| Crystal | System | Method | Remark | Bader charge of Ir (ground state) [e] | Bader charge of Ir (with the core hole, counting its charge) [e] |
|---|---|---|---|---|---|
| 0.25 ML O(fcc)/Ir(111)-(2×2) | surface Ir atom (bonded to 9 Ir, and to I of the adsorbate; 1.2 Å below the adsorbate-free surface's top heavy atom) beside intact adsorbed HI, adsorbate coverage of 0.98 per nm² | r²SCAN on r²SCAN+rVV10 geometries | at best metastable, as a reacted form is lower | -0.08 | -0.23 |